First-principles data

| Formula | Symmetry | Theory | Calculated Eg^dir [eV] |
|---|---|---|---|
| CSi3O8 | C2/m | GGA-PBE | 3.244 |